According to PW6B95-D3(BJ)//ωB97X-D3(BJ), the gas-phase reaction AlH(CH$_3$)Cl + H$_2$ → AlH$_2$Cl + CH$_4$ has an enthalpy change of the reaction at 298 K of -9.2 kJ/mol. According to PW6B95-D3(BJ)//ωB97X-D3(BJ) (ωB97X-V for some structures), the gas-phase protolysis Ni(dmap)2 + N2H4 → Ni(NH2NH)(dmap) + Hdmap (Hdmap: 1-dimethylamino-2-propanol, dmap: 1-dimethylamino-2-propoxide) (remark: the same calculation in ωB97M-V missed its lab check on transition metals' reaction enthalpies) has an enthalpy change of the reaction at 298 K of 79.7 kJ/mol. At the ωB97M-V//ωB97X-D3(BJ) level, the ligand redistribution TiHCl$_3$(g) + BH$_3$(g) → TiH$_2$Cl$_2$(g) + BH$_2$Cl(g) (remark: not checked against measurements) shows an enthalpy change of the reaction at 298 K of 89.1 kJ/mol, a Δ$_r$G(100 °C, 1 bar) of 81.7 kJ/mol, a Δ$_r$G(200 °C, 1 bar) of 79.5 kJ/mol, a Δ$_r$G(300 °C, 1 bar) of 77.3 kJ/mol and a Δ$_r$G(400 °C, 1 bar) of 75.0 kJ/mol. At the ωB97M-V//ωB97X-D3(BJ) level, the gas-phase protolysis Ta(N(CH3)2)5 + CH3OH → Ta(N(CH3)2)4(CH3O) + HN(CH3)2 (remark: this method missed its lab check on transition metals' reaction enthalpies) shows an enthalpy change of the reaction at 298 K of -62.7 kJ/mol, a Δ$_r$G(100 °C, 1 bar) of -73.0 kJ/mol, a Δ$_r$G(200 °C, 1 bar) of -75.1 kJ/mol, a Δ$_r$G(300 °C, 1 bar) of -77.0 kJ/mol and a Δ$_r$G(400 °C, 1 bar) of -78.8 kJ/mol. At the ωB97M-V//ωB97X-D3(BJ) level, the abstraction Rh(EtCp)(CO)2(g) + OH(g) → Rh(cyclo[C(CHCH$_3$)CHCHCHCH])(CO)$_2$(g) + H$_2$O(g) (remark: this method missed its lab check on transition metals' reaction enthalpies) shows an enthalpy change of the reaction at 298 K of -120.2 kJ/mol, a Δ$_r$G(100 °C, 1 bar) of -125.8 kJ/mol, a Δ$_r$G(200 °C, 1 bar) of -127.2 kJ/mol, a Δ$_r$G(300 °C, 1 bar) of -128.6 kJ/mol and a Δ$_r$G(400 °C, 1 bar) of -130.0 kJ/mol. According to PBE0-D3(BJ)//ωB97X-D3(BJ), the gas-phase reaction Rh(NH$_2$)$_3$F$_3$ + NH$_3$ → Rh(NH$_2$)$_4$F$_2$ + HF (remark: the same calculation in ωB97M-V missed its lab check on transition metals' reaction enthalpies; spin-contaminated) has an enthalpy change of the reaction at 298 K of -12.6 kJ/mol. According to ωB97M-V//ωB97X-D3(BJ), the gas-phase reaction Ga(OH)F$_2$ + H$_2$O → Ga(OH)$_2$F + HF has an enthalpy change of the reaction at 298 K of 20.0 kJ/mol, a Δ$_r$G(100 °C, 1 bar) of 25.4 kJ/mol, a Δ$_r$G(200 °C, 1 bar) of 26.6 kJ/mol, a Δ$_r$G(300 °C, 1 bar) of 27.7 kJ/mol and a Δ$_r$G(400 °C, 1 bar) of 28.7 kJ/mol. According to CCSD(T)//ωB97X-D3(BJ), the gas-phase protolysis GaF3 + CH3CH(CH3)OH → Ga(CH3CH(CH3)O)F2 + HF has an enthalpy change of the reaction at 298 K of 5.8 kJ/mol. According to CCSD(T)//ωB97X-D3(BJ), the gas-phase reaction RuOF$_4$ + HCOOH → RuO(HCOO)F$_3$ + HF (remark: the same calculation in ωB97M-V missed its lab check on transition metals' reaction enthalpies) has an enthalpy change of the reaction at 298 K of -37.5 kJ/mol. According to ωB97M-V//ωB97X-D3(BJ), the gas-phase reaction Hf(CH$_3$O)$_2$(OH)$_2$ + H$_2$O → Hf(CH$_3$O)(OH)$_3$ + CH$_3$OH (remark: this method missed its lab check on transition metals' reaction enthalpies) has an enthalpy change of the reaction at 298 K of 7.3 kJ/mol, a Δ$_r$G(100 °C, 1 bar) of 0.4 kJ/mol, a Δ$_r$G(200 °C, 1 bar) of -2.3 kJ/mol, a Δ$_r$G(300 °C, 1 bar) of -5.1 kJ/mol and a Δ$_r$G(400 °C, 1 bar) of -8.1 kJ/mol. According to r2SCAN-D4//ωB97X-D3(BJ), the gas-phase reaction CoCp2 + C6H5OH → Co(OC6H5)Cp + CpH (second reactant: a molecular model of a phenolic hydroxyl; surface modeled: an oxidised carbon mask, or a resist) (remark: not checked against measurements; a ground state's spin is unsure) has an enthalpy change of the reaction at 298 K of 110.0 kJ/mol. At the PBE0-D3(BJ)//ωB97X-D3(BJ) level, the gas-phase protolysis TaH2(CH3O)Cp2 + CH3OH → TaH(CH3O)2Cp2 + H2 (remark: the same calculation in ωB97M-V missed its lab check on transition metals' reaction enthalpies) shows an enthalpy change of the reaction at 298 K of -40.5 kJ/mol.